| Compound | Space group | System | Method | Remark | Result | experimental value |
|---|---|---|---|---|---|---|
| Hf₂Zr₂C₃ | R3m | - | PBEsol | - | near-Fermi-level density of states (DOS, window half-width ≈ 0.4 eV) 0.367 states/eV per atom | - |
| HfTiCl8 | P2 | - | PET-OMat-S+D3(BJ) (machine-learned potential) | - | B_0 12 GPa | - |
| GaInO3 | R32 | - | PBE | doubtful: it includes the strain energy of another functional's geometry | ΔH_f -1.58 eV/atom | - |
| TiCrSb₂(101̄0) surface | P3̄m1 | 14.0 Å slab | r2SCAN | doubtful | near-Fermi-level density of states (DOS, window half-width ≈ 0.2 eV) 0.439 states/eV per atom; spin polarization near the Fermi level -24.04 %; maximum local spin moment 3.195 Bohr magnetons | - |
| NbMnGe4 | C2/m | (100) surface, 12.6 Å film | PBE | - | calculated band gap E_g 0.00 eV | - |
| Mg₃Ag₂Te₄ | P4̄3m | Bi_Te center, 1/16 substitution | PBEsol | - | cell parameter a 6.482 Å; mean dopant-site bond length (CN = 5) 2.861 Å; change in average atomic volume 0.142 % | - |
| TaNb | Cmmm | (010) surface, 9.3 Å film | r2SCAN | - | surface formation energy 2.38 J m-2 | - |
| MgO(001) surface | - | 10.5 Å slab | PBE | - | EA 1.49 eV | MgO (Fm-3m): electron affinity = 1 eV |
| fcc Co(001) surface | - | 12.1 Å slab | rev-vdW-DF2 | doubtful: it includes the strain energy of another functional's geometry | surface formation energy 2.88 J m-2 | Co (Fm-3m): mean surface energy = 2.282 J/m² (high temperature, near melting point) |
| Li₂MgZrO₄(100) surface | I4̄m2 | 10.5 Å slab | r2SCAN | - | average nearest-neighbor distance 2.057 Å; film thickness t from the outermost nuclear positions 8.703 Å; shortest interatomic distance 2.011 Å | - |
| SrCdGeTe₄(100) surface | P4̄2m | 21.0 Å slab | PBEsol+D3 | doubtful: it includes the strain energy of another functional's geometry | surface formation energy 0.40 J m-2 | - |
| ordered Mg₀.₂₅Zn₀.₇₅O | P4̄3m | neutral V_Mg center, 32 atoms per supercell | PBE | - | total magnetization of the cell 2 Bohr magnetons; maximum local spin moment 0.240 Bohr magnetons | - |